Calculated properties

HSE06-D3(BJ)//r2SCAN+rVV10 gives the reaction O-H* + HfCl4 → O-HfCl3* + HCl at a full inhibitor layer of bis(dimethylamino)dimethylsilane (bound by SiMe2(NMe2)2 + H* → SiC4H12N* + C2H7N; 2.1 per nm²), less one molecule per cell, on amorphous SiO2 with 4.1 OH per nm² (1.45 nm² cell) (remark: not checked against measurements; one patch of a glass that a learned potential made; the reference layer relaxed to a lower form; the slab has a lower form) a reaction energy to the fully separated products, referenced to the separated reactants of -0.57 eV. r2SCAN gives the (H_i + V_O) complex in α-alumina (space group R-3c) (charge -3, C1 symmetry, local vibrational mode: the highest of 3) a harmonic vibrational frequency of 1957 cm-1 and a harmonic wavenumber with deuterium substituted for the hydrogen atom of the defect of 1403 cm-1. r2SCAN ΔSCF on r2SCAN+rVV10 geometries predicts that a C atom (in C4H12N, which has no bond to the surface; bonded to 3 H and C) of reacted BuNH2 (turned into C4H12N (with H from the slab, with no bond to the surface)) on (111)-oriented TiN with O on every N site of the next growth layer and H attached to one of every three such O atoms (surface coverage 1.08 nm⁻²) (remark: its lab check passed, but had no case like this; an idealized termination; other products may be lower; the hole is probably overscreened in this small cell; a charge-transfer final state, so the main line may lie higher) has an EB(C 1s) (EF = 0, calibrated to one experimental line) of 286.32 eV. rev-vdW-DF2 gives *H2O → *OH + *H on CO*-precovered Rh(111), 9.9 CO* nm⁻² (in-plane cell area 1.01 nm²) an O-H separation at the saddle point for the dissociating bond of 1.59 Å, a ν‡ (magnitude of the imaginary frequency, fixed slab) of 886 cm-1, a net Bader charge of the adsorbate at the transition state of -0.23 e and a ΔE_ZPE‡ for the forward reaction of -0.23 eV. r2SCAN predicts that diffusion of interstitial Br in hexagonal ruthenium (space group P63/mmc) (highest saddle point for diffusion in the (001) plane, Br coordinated by 7 Ru) has a Br Bader charge of -0.27 e and a QTAIM atomic basin volume of Br of 12.5 Å³. HSE06 gives an O vacancy near the (1-100)-oriented 4H-SiC/SiO2 interface (within a-SiO2, 0.3 Å beyond interface 2, first shell of 2 Si) (remark: one site in one model; a metastable level; this method missed its lab check) an E(+2/+1) − EV in terms of the 4H-SiC valence band edge of 0.33 eV, an energy of the 4H-SiC CBM above the +2/+1 transition level of 2.81 eV, a trap energy ET − EV for the +2/+1 transition, with respect to the a-SiO2 valence band of 2.81 eV, a trap level (+2/+1) below EC of a-SiO2 of 4.66 eV, an E(+1/0) − EV in terms of the 4H-SiC valence band edge of 0.12 eV and an energy of the 4H-SiC CBM above the +1/0 transition level of 3.02 eV. optB88-vdW//rev-vdW-DF2 predicts that SiCl2SiCl3(ads) → SiCl3(ads) + SiCl2(ads) on Mo3Si(110) with Si termination (remark: the same calculation in rev-vdW-DF2 missed its lab check) has an activation energy (Ea) relative to the adsorbed reactant state of 0.43 eV. HSE06 + Boltzmann transport with a constant relaxation time predicts that rhombohedral PtTe (space group R-3m) (r2SCAN lattice parameters and atomic positions) (remark: the same calculation in r2SCAN missed its lab check on Hall coefficients for a constant mean free path; without dispersion, so weakly bound layers or chains may lie too far apart) has an ordinary Hall coefficient R0 at 295 K in a weak field parallel to a (negative for electron-like carriers) of 1.43 ×10⁻¹⁰ m³/C, an ordinary Hall resistivity per unit field ρH/B at 295 K for weak B along c (negative for electron-like conduction) of 1.91 ×10⁻¹⁰ m³/C and an ordinary Hall effect (OHE) coefficient averaged over orientations at 295 K (weak field, negative for electrons) of 1.59 ×10⁻¹⁰ m³/C. PBEsol predicts that the band of the skeletal bend at C bonded to Mo and O (mixed with the skeletal bend at Mo bonded to five C and O; the 2nd highest in wavenumber of 3 such; one mode per cell) at the reacting site after the step Mo(CO)6 → Mo(CO)5* + CO on hydroxylated monoclinic HfO2(-111), with 2.3 terminal OH and 2.3 bridging OH per nm² (1.3 nm² cell) (remark: not checked against measurements; the product may have lower forms) has an IR band intensity per simulation cell (electric field along the surface normal) of 0.7 km/mol. PBEsol + Boltzmann transport gives a single F adatom per surface supercell on the Al-terminated (111) face of CsCl-structured NiAl (128 Å² surface supercell) (remark: the same calculation in r2SCAN missed its lab check on pure metals) a fraction of drift momentum lost in surface scattering, 1 - p (0 if specular) of 0.726, a resistivity increase due to surface scattering times film thickness, per surface, for thick films of 11.37 μΩ cm nm, a diffuse electron scattering cross section per defect of -5.0 Å² and an increase in ρt over the clean surface, normalized to 1 defect per nm² of -0.77 μΩ cm nm. r2SCAN on r2SCAN+rVV10 geometries gives the reaction Al-O + NH3 → Al-NH2 + H-O of one molecule with one Al-O bond in non-crystalline Zr2Al2O7 (search over bonds of this kind, lowest result) (remark: the same calculation in r2SCAN+rVV10 missed its lab check on reaction energies; a learned potential made the glass; the search is unsure in glasses with a metal; the attacked bond doesn't fully break) a ΔrE relative to the infinitely separated molecule and glass, negative if exoergic of 0.44 eV. r2SCAN predicts that D022 Al3V (space group I4/mmm) has a lattice parameter a of 3.745 Å and a cell length c of 8.241 Å. Experimentally, it has a = 3.78, c = 8.33 Å (D0_22). ωB97M-V//ωB97X-D3(BJ) predicts that gaseous GaBr3(thf) (name: tribromo(tetrahydrofuran)gallium) has a Br 4p character of the vertically ionized orbital of 100 % and a r_rms (ionized orbital, vertical ionization) of 2.4 Å. LAK on r2SCAN geometries predicts that a Zn atom (bonded to 4 O; to 5 O without the defect; 2.52 Å from the defect) at interstitial H (charge +1; as a hydroxyl; nearest metals In at 2.5 Å, Zn at 2.5 Å, Zn at 2.5 Å, Ga at 2.7 Å and Ga at 3.0 Å) in amorphous mixed oxide of indium, gallium and zinc in the atomic proportions 3:1:2 (remark: such values missed their lab check; a learned potential made the glass) has a ⁶⁷Zn quadrupole coupling constant (C_Q) of 15.7 MHz. ωB97M-V/SMD//B3LYP-D4 with 12 explicit outer waters predicts that the aqueous half-reaction [Ru(OH)4(H2O)2] + H⁺ + e⁻ ⇌ [Ru(OH)3(H2O)3] (remark: the method's mean absolute error on like measurements is 0.19 V) has a standard electrode potential vs SHE of 0.81 V. scalar-relativistic r2SCAN gives the tin–xenon neutral-atom pair in isolation (spin-polarized (unrestricted), lowest state found) a ⟨S²⟩ at 2.4 Å of 2.01, a ⟨S²⟩ at 2.6 Å of 2.01, a ⟨S²⟩ at 2.8 Å of 2.01, a ⟨S²⟩ at 3 Å of 2.01 and a ⟨S²⟩ at 3.25 Å of 2.01. r2SCAN predicts that an O atom (bonded to 2 In and 2 Ga; 2.39 Å from the defect) at an O vacancy (charge 0; the missing O was bonded to 1 In, 1 Ga and 2 Zn; nearest metals Ga at 1.5 Å, Zn at 1.5 Å, Zn at 2.3 Å, In at 2.7 Å and Ga at 3.4 Å) in amorphous mixed oxide of indium, gallium and zinc in the atomic proportions 1:3:2 (remark: such values missed their lab check; a learned potential made the glass) has a C_Q(¹⁷O) of 1.91 MHz and a ηQ of 0.79. r2SCAN predicts that an O atom (neighbours Ga at 1.83 Å (which has 3 O), Ga at 1.84 Å (4 O), Zn at 2.00 Å (4 O); 3.09 Å from the defect) at an O vacancy (charge +1; the missing O was bonded to 2 Ga and 1 Zn; nearest metals Ga at 1.8 Å, Ga at 1.9 Å, Zn at 2.6 Å, Ga at 3.5 Å and Ga at 3.8 Å) in amorphous Ga-Zn oxide (Ga:Zn = 1:1) (remark: a learned potential made the glass; this form is never the stable one in HSE06) has a s contribution to the local spin moment in the PAW sphere of 0.003 electrons and a p-orbital spin population in the atom's PAW sphere of 0.042 electrons. RPBE gives diffusion of the Al vacancy along the Σ9 (221)[1-10] symmetric tilt grain boundary in CsCl-type RuAl (remark: not checked against measurements) a ΔEm ([1-10]) of 1.49 eV and a ΔEm ([11-4]) of 2.19 eV. r2SCAN predicts that InAs (space group F-43m) doped with 6.6×10²⁰ cm⁻³ Ge occupying 3.7% of the As sublattice (periodic doping, neutral charge state, lattice vectors held at pristine r2SCAN+rVV10 values, SOC off) (remark: not checked against measurements) has a no. of itinerant holes per dopant atom of 1. PBE0-D3(BJ) gives gaseous CHCCHO a permanent dipole moment of 2.94 D, a HOMO level of -8.24 eV, a computed HOMO–LUMO energy gap of 6.00 eV, a zero-point energy of 98.2 kJ/mol and a S⦵ at 298 K of 274 J/(mol K). PBEsol gives the (332) surface of Al3Sc (L12 structure, unreconstructed, vicinal to (111), lowest-energy edge termination in PBEsol at midway chemical potentials, whose least coordinated atom is Al with 7 neighbours, with 0.33 fewer Sc atoms per period than the crystal and its terraces would have) (remark: not checked against measurements) a work function φ of 4.23 eV. HSE06 predicts that Sn_Ga defect near the interface between amorphous Al2O3 and the amorphous InGaZnO4 beneath it (z = 2.5 Å into amorphous InGaZnO4, with z = 0 at interface 1) (remark: one site in one model; shallow levels aren't counted) has a stable defect charge from VBM to CBM of amorphous InGaZnO4 of 1 e. r2SCAN gives an O atom (bonded to 3 In; 2.62 Å from the defect) at interstitial H (charge -1; as H on metal; nearest metals In at 1.8 Å, Zn at 2.0 Å, In at 2.2 Å, In at 2.7 Å and Zn at 2.8 Å) in amorphous InGaZnO4 (a-InGaZnO4) (remark: such values missed their lab check; a learned potential made the glass; usually not the lowest form at this charge) a C_Q(¹⁷O) of 3.66 MHz and a ηQ of 0.22.